| compound | space group | system | measured | functional | remark | result |
|---|---|---|---|---|---|---|
| C54 TiSi2 | Fddd | (100) surface, 6.0 Å film | TiSi2 (Fddd): work function = 4 eV (approximate mid-value of reported values) | GGA-PBE | - | work function 3.99 eV |
| ordered GaP0.5Sb0.5 | No. 166 | - | - | optB88-vdW | - | density of states within about 0.2 eV of the Fermi level 0.447 states/eV per atom; mean Fermi velocity 9.015 10⁵ m/s |
| CdSnAs2 | No. 166 | neutral interstitial Cd (Cd_{i}), 28 atoms per supercell, pure elements as reference | - | TPSS | doubtful: it includes the strain energy of another functional's geometry | formation energy 1.04 eV |
| hexagonal ZnSe (10-10) | - | thickness t = 10.5 Å | bulk ZnSe (wurtzite, P63mc): band gap = 2.83 eV | PBEsol+D3(BJ) | - | calculated smallest direct gap 1.707 eV |
| YNiC2 (010) | No. 38 | thickness t = 4.5 Å | - | r²SCAN | - | surface energy 2.23 J/m2 |
| eta-AuSn4 (001) | No. 68 | thickness t = 10.0 Å | - | GGA-PBE | - | work function 4.28 eV |
| Mn3Ir | - | (0001) film, about 8 Å thick, with Al for the outermost Mn | - | LDA | - | density of states within about 0.2 eV of the Fermi level 0.955 states/eV per atom |
| MnFe3 | No. 221 | - | - | r²SCAN | doubtful | volume 10.0 Å³/atom |
| In2AlGaP4 | No. 8 | - | - | GGA-PBEsol | - | mean distance from Ga to its 4 nearest neighbours 2.383 Å; mean distance from Al to its 4 nearest neighbours 2.396 Å |
| Zr3S4Se2 | - | neutral Se-site vacancy (V_{Se}) in a sheet, 27-atom supercell | - | LDA | - | work function 5.36 eV |
| Sn2GeSe6 | No. 12 | - | - | HSE | doubtful: the step to a band edge, which was taken from another method's bands, may not hold here | calculated smallest direct gap 0.795 eV |
| MoSSe | P-3m1 | sheet, 1 layer | - | MS2 | doubtful | electron affinity 4.43 eV |
| PdBr2 | No. 166 | - | PdBr2 (P21/c): formation enthalpy = -0.36 eV/atom (298 K) | r²SCAN | doubtful: it includes the strain energy of another functional's geometry | formation energy -0.34 eV/atom |
| V3BiSb | R-3m | - | - | PET-MAD-S 1.6 (machine-learned potential) | - | formation energy -0.03 eV/atom |
| Ni | - | (0001)-oriented film, t ≈ 10 Å, outermost Ni atoms replaced with Cu | - | r²SCAN | - | net magnetic moment 0.37 μB/atom |
| Ge3C | No. 115 | Al substituting for C (Al_{C}), 1-in-8 replacement | - | GGA-PBEsol | - | substitution energy -0.66 eV |